Au2SbTe in Amm2 was studied in DFT-PBEsol, where its density equals 11.38 g/cm³, its mean distance to the nearest neighbour equals 2.733 Å, its lattice constant a equals 4.513 Å, its lattice constant b equals 5.598 Å, its lattice constant c equals 7.426 Å and its mean distance from the Au site to its 7 nearest neighbours equals 2.843 Å.
strontium orthoplumbate in I4/mmm, #139 was studied in DFT-HSE06, where its density equals 6.558 g/cm³, its mean distance to the nearest neighbour equals 2.188 Å, its lattice constant a equals 4.235 Å, its lattice constant c equals 12.60 Å and its mean distance from the Pb site to its 6 nearest neighbours equals 2.120 Å.
Sr4Se3Te in I4/mmm was studied in DFT-r2SCAN, where its density equals 4.546 g/cm³, its mean distance to the nearest neighbour equals 3.149 Å, its lattice constant a equals 6.399 Å, its lattice constant c equals 12.76 Å and its mean distance from the Sr site to its 6 nearest neighbours equals 3.197 Å.
ordered AgI0.5Cl0.5 in P4/mmm, #123 was studied in DFT-PBEsol, where its density equals 6.598 g/cm³, its mean distance to the nearest neighbour equals 2.820 Å, its mean distance from Cl to its 6 nearest neighbours equals 2.876 Å and its mean distance from I to its 6 nearest neighbours equals 2.876 Å.
Within DFT-r2SCAN, CdAlB4 in Immm, #71 is found to have a density of 5.140 g/cm³, a mean distance to the nearest neighbour of 2.023 Å, a lattice constant a of 3.095 Å, a lattice constant b of 5.387 Å, a lattice constant c of 7.079 Å and a mean distance from the Cd site to its 12 nearest neighbours of 2.527 Å.
Within DFT-PBEsol, Cu2SiO4 in I-42d, #122 is found to have a density of 4.670 g/cm³, a mean distance to the nearest neighbour of 1.726 Å, a lattice constant a of 6.984 Å, a lattice constant c of 6.390 Å and a mean distance from the Cu site to its 4 nearest neighbours of 1.935 Å.
Li5H4F in C2/m, #12 was studied in DFT-r2SCAN, where its density equals 1.190 g/cm³, its mean distance to the nearest neighbour equals 1.994 Å, its lattice constant a equals 9.413 Å, its lattice constant b equals 2.831 Å, its lattice constant c equals 6.951 Å and its β of the conventional cell equals 119.6 °.
Within DFT-r2SCAN, TaVC in P31m, #157 is found to have a density of 10.94 g/cm³, a mean distance to the nearest neighbour of 2.078 Å, a lattice constant a of 5.216 Å, a lattice constant c of 4.715 Å and a mean distance from the V site to its 3 nearest neighbours of 2.036 Å.
Mg4ZnCdSe6 in C2/m, #12 was studied in DFT-PBEsol, where its density equals 5.104 g/cm³, its mean distance to the nearest neighbour equals 2.702 Å, its lattice constant a equals 20.00 Å, its lattice constant b equals 3.861 Å, its lattice constant c equals 6.693 Å and its β of the conventional cell equals 109.4 °.
Within DFT-HSE06, pyrite-type zinc peroxide ((001) plane strained biaxially by +3%) is found to have a density of 5.365 g/cm³, a mean distance to the nearest neighbour of 1.657 Å, a shortest distance from O to its first shell of neighbours of 1.456 Å, a longest distance from O to its first shell of neighbours of 1.456 Å and a strain normal to the (001) plane of -2.539 %. Experiment gives unstrained ZnO2 (Pa-3) a density of 5.5 g/cm³.
In2SiS in I-42d, #122 was studied in DFT-r2SCAN, where its density equals 4.426 g/cm³, its mean distance to the nearest neighbour equals 2.583 Å, its lattice constant a equals 5.965 Å, its lattice constant c equals 12.22 Å and its mean distance from In to its 4 nearest neighbours equals 2.605 Å.
Within DFT-r2SCAN, TiCuAl4 in P4/mmm, #123 is found to have a density of 3.381 g/cm³, a mean distance to the nearest neighbour of 2.527 Å, a lattice constant a of 3.997 Å, a lattice constant c of 6.745 Å and a mean distance from the Ti site to its 8 nearest neighbours of 2.760 Å.